Simulation summary

MgRuAl (I4mm, no. 107) was studied in r2SCAN, where its real part of the dielectric constant at a wavelength of 633 nm equals 3.3 and its imaginary relative permittivity (2nk) at 633 nm equals 13.